First-principles data

MgPt₃O₆ (space group Cmmm, orthorhombic) / r2SCAN meta-GGA / hydrostatic pressure coefficient of the energy gap: 13.0 meV/GPa / computed dE_g/d ln V: -2.74 eV / computed aV (lowest direct gap): -2.80 eV / modulus of hydrostatic compression: 211 GPa
HfSnTe₄ (space group Cmc2₁, orthorhombic) / r2SCAN+rVV10 / hydrostatic pressure coefficient of the energy gap: -85.8 meV/GPa / computed dE_g/d ln V: 2.00 eV / computed aV (lowest direct gap): 2.67 eV / modulus of hydrostatic compression: 23.3 GPa